Computed values

formula	symmetry	case	theory	remark	result
tetragonal ordered Mg$_{0.25}$Hg$_{0.25}$Cd$_{0.5}$Se	I$\bar{4}$2m	point defect La$_{\mathrm{Hg}}$, in the growth that favours it most	r2SCAN+rVV10 with HSE06 band edges	-	E$_{form}$ at the VBM (q = +1) 0.27 eV; E$_{form}$ at the VBM (q = 0) 1.86 eV
InAsS3	Cmc21	S on As's site, in the growth that favours it most	r2SCAN+rVV10 with HSE06 band edges	-	E$_{form}$ at the VBM (q = +1) 0.53 eV; E$_{form}$ at the VBM (q = 0) 1.03 eV; E$_{form}$ at the VBM (q = -1) 1.53 eV
CuAu-ordered Ga$_{0.5}$Al$_{0.5}$N	-	point defect Al$_{\mathrm{Ga}}$, in the growth that favours it most	r2SCAN with HSE06 band edges	-	E$_{form}$ at the VBM (q = 0) -0.03 eV
orthorhombic ScInS$_{3}$	Cmc2$_{1}$	point defect V$_{\mathrm{In}}$, in the growth that favours it most	r2SCAN+rVV10 with HSE06 band edges	-	E$_{form}$ at the VBM (q = +3) 0.87 eV; E$_{form}$ at the VBM (q = +2) 0.97 eV; E$_{form}$ at the VBM (q = +1) 1.17 eV; E$_{form}$ at the VBM (q = 0) 2.78 eV; E$_{form}$ at the VBM (q = -1) 3.26 eV; E$_{form}$ at the VBM (q = -2) 4.90 eV
ThNBr	P4/nmm	Nb on Th's site, in the growth that favours it most	r2SCAN+rVV10 with HSE06 band edges	-	E$_{form}$ at the VBM (q = +1) -0.31 eV; E$_{form}$ at the VBM (q = 0) 1.52 eV; E$_{form}$ at the VBM (q = -1) 4.86 eV; E$_{form}$ at the VBM (q = -2) 8.65 eV; E$_{form}$ at the VBM (q = -3) 12.91 eV
Ca2ThSi8O20	I422	F on O's site, site 16k at 0.11 0.26 0.92, in the growth that favours it most	r2SCAN with HSE06 band edges	-	E$_{form}$ at the VBM (q = +1) -3.17 eV; E$_{form}$ at the VBM (q = 0) 2.40 eV; E$_{form}$ at the VBM (q = -1) 7.19 eV
tungstenite (WS$_{2}$)	P6$_{3}$/mmc	point defect Sb$_{\mathrm{S}}$, in the growth that favours it most	r2SCAN+rVV10 with HSE06 band edges	-	E$_{form}$ at the VBM (q = 0) 1.68 eV; E$_{form}$ at the VBM (q = -1) 1.77 eV
monoclinic HfS$_{3}$	P2$_{1}$/m	point defect V$_{\mathrm{Hf}}$, in the growth that favours it most	r2SCAN+rVV10 with HSE06 band edges	-	E$_{form}$ at the VBM (q = -1) 3.89 eV; E$_{form}$ at the VBM (q = -2) 5.22 eV; E$_{form}$ at the VBM (q = -3) 7.36 eV
rhombohedral CdGaAsS	R3m	point defect V$_{\mathrm{S}}$, in the growth that favours it most	r2SCAN with HSE06 band edges	-	E$_{form}$ at the VBM (q = +2) 0.45 eV; E$_{form}$ at the VBM (q = +1) 1.15 eV; E$_{form}$ at the VBM (q = 0) 1.08 eV; E$_{form}$ at the VBM (q = -1) 2.77 eV; E$_{form}$ at the VBM (q = -2) 4.53 eV
monoclinic GeSeS	P2$_{1}$/c	point defect Se$_{\mathrm{S}}$, in the growth that favours it most	r2SCAN+rVV10 with HSE06 band edges	-	E$_{form}$ at the VBM (q = +1) -0.14 eV; E$_{form}$ at the VBM (q = 0) 0.02 eV
cubic ordered Mg$_{0.25}$Cd$_{0.75}$S	P$\bar{4}$3m	point defect V$_{\mathrm{S}}$, in the growth that favours it most	r2SCAN+rVV10 with HSE06 band edges	-	E$_{form}$ at the VBM (q = +2) -1.01 eV; E$_{form}$ at the VBM (q = +1) 0.74 eV; E$_{form}$ at the VBM (q = 0) 1.57 eV; E$_{form}$ at the VBM (q = -1) 4.59 eV; E$_{form}$ at the VBM (q = -2) 7.83 eV
KCuZrS3	Cmcm	Cu on Zr's site, in the growth that favours it most	r2SCAN with HSE06 band edges	-	E$_{form}$ at the VBM (q = -3) 3.17 eV
CuAu-ordered Ga2SbAs	P-4m2	Si on Ga's site, in the growth that favours it most	r2SCAN+rVV10 with HSE06 band edges	-	E$_{form}$ at the VBM (q = +1) 0.26 eV; E$_{form}$ at the VBM (q = 0) 0.92 eV
orthorhombic ordered In$_{0.5}$Al$_{0.5}$N	Pna2$_{1}$	point defect N$_{\mathrm{In}}$, in equilibrium with the phases into which the crystal would decompose	r2SCAN with HSE06 band edges	-	E$_{form}$ at the VBM (q = +2) 4.38 eV; E$_{form}$ at the VBM (q = +1) 5.78 eV; E$_{form}$ at the VBM (q = 0) 6.78 eV; E$_{form}$ at the VBM (q = -1) 9.26 eV; E$_{form}$ at the VBM (q = -2) 12.13 eV
SrSiN2	P21/c	Si on N's site, site 4e at 0.28 0.73 0.12, in the growth that favours it most	r2SCAN with HSE06 band edges	further charges may be stable	E$_{form}$ at the VBM (q = +3) 1.61 eV; E$_{form}$ at the VBM (q = +2) 2.90 eV; E$_{form}$ at the VBM (q = +1) 3.41 eV; E$_{form}$ at the VBM (q = 0) 4.32 eV; E$_{form}$ at the VBM (q = -1) 6.18 eV
monoclinic AgInTeS	Cc	point defect F$_{\mathrm{Te}}$, in the growth that favours it most	r2SCAN+rVV10 with HSE06 band edges	-	E$_{form}$ at the VBM (q = +1) 0.66 eV; E$_{form}$ at the VBM (q = -1) 2.70 eV